Compound	Case	Theory	Remark	Diffusion activation energy ED [eV]
single Br atom inserted into amorphous Ta2N	not ZPE-corrected, mean across cells	DFT-r2SCAN	not checked against measurements; a cell of the glass isn't fully settled; the settled glass's own saddles weren't calculated, which makes the barrier unsure; a most stable site has a host atom moved to another place, and a lower one may have been missed; an unconverged hop may be higher; a site's energy may be too low, if the glass itself settled; for H in metallic glasses such barriers are mostly above the measured ones; a learned potential made the glass	4.30
single Cl atom inserted into amorphous Al60Ti40	one amorphous cell, bottleneck saddle of the minimum-barrier percolation path, Al 2.24 Å, Ti 2.35 Å, Ti 2.42 Å nearby, zero-point energy excluded	PBEsol on rescaled r²SCAN geometries	not checked against measurements; a site's energy may be too low, if the glass itself settled; a most stable site has a host atom moved to another place, and a lower one may have been missed; for H in metallic glasses such barriers are mostly above the measured ones; a learned potential made the glass	2.09
single Cl atom inserted into amorphous Ru37Ta37N26	not ZPE-corrected, mean across cells	RPBE on rescaled r²SCAN geometries	not checked against measurements; a most stable site has a host atom moved to another place, and a lower one may have been missed; an unconverged hop may be higher; a site's energy may be too low, if the glass itself settled; leaves out a cell with no converged saddle; for H in metallic glasses such barriers are mostly above the measured ones; a learned potential made the glass	3.21
single N atom inserted into amorphous W4N	one cell, highest saddle on the easiest endless route, nearby W at 1.91, 1.96, 2.03, 2.17 Å, excluding ZPE	PBEsol on rescaled r²SCAN geometries	not checked against measurements; the glass itself settled at a site, which makes this unsure; the glass itself settled at a saddle, which makes this unsure; exchange with the host's own atoms wasn't searched, and may be easier; for H in metallic glasses such barriers are mostly above the measured ones; a learned potential made the glass	2.27
single Ar atom inserted into amorphous Ta4N5	in one cell, at the highest saddle of the easiest endless path, with nearby atoms Ta 2.41, N 2.42, N 2.46, N 2.46, Ta 2.47, N 2.49, N 2.60, N 2.65, Ta 2.79, Ta 2.85, Ta 2.88, Ta 3.06 Å away, without zero-point energy	PBEsol on rescaled r²SCAN geometries	not checked against measurements; a cell of the glass isn't fully settled; the settled glass's own saddles weren't calculated, which makes the barrier unsure; a most stable site has a host atom moved to another place, and a lower one may have been missed; for H in metallic glasses such barriers are mostly above the measured ones; a learned potential made the glass	5.88
single O atom inserted into amorphous Ru80P20	not ZPE-corrected, mean across cells	RPBE on rescaled r²SCAN geometries	not checked against measurements; a most stable site has a host atom moved to another place, and a lower one may have been missed; for H in metallic glasses such barriers are mostly above the measured ones; a learned potential made the glass	1.33
single B atom inserted into amorphous WSi2	not ZPE-corrected, mean across cells	DFT-r2SCAN	not checked against measurements; a site's energy may be too low, if the glass itself settled; the glass itself settled at a site, which makes this unsure; a most stable site has a host atom moved to another place, and a lower one may have been missed; for H in metallic glasses such barriers are mostly above the measured ones; a learned potential made the glass	2.02